Simulation summary

r²SCAN predicts that Au$_{2}$GeP$_{3}$ (P2/c) has a formation energy of -0.13 eV per atom.

r2SCAN+U predicts that the (010) surface of SrLaNiTaO6 (Pc) has a surface energy of 1.31 J/m².

r²SCAN gives LiAgAlBS$_{4}$ (I$\bar{4}$) a volume of 18.2 Å³ per atom.

r²SCAN predicts that NiCu$_{2}$Ag$_{3}$Al$_{2}$ (P4/nmm) has a shear modulus of 45 GPa and a Young's modulus of 121 GPa.

r2SCAN+rVV10 predicts that Ca5Ag3 (I4/mcm) has a calculated band gap of 0.00 eV.

HSE gives Si3PH (P3m1) a calculated least direct gap of 2.26 eV.

HSE06+D3 predicts that beryllium selenide (BeSe) (P6$_{3}$mc) has a volume of 16.4 Å³ per atom.

r²SCAN gives Ni7Pd2 (Immm) a magnetic moment of 0.69 μB per atom.

r2SCAN+rVV10 predicts that the (010) Cu$_{2}$CdGeTeSe$_{3}$ surface (Cm) has a surface energy of 0.57 J/m².

HSE predicts that HfZrSe$_{4}$ (P$\bar{3}$m1) has a calculated band gap of 1.03 eV.

r2SCAN+D4 gives the (10-10) surface of W12Te2Se11S11 (P31m) a surface energy of 1.81 J/m².

r²SCAN gives the (012) surface of NbPd3 (Pmmn) a work function of 4.69 eV.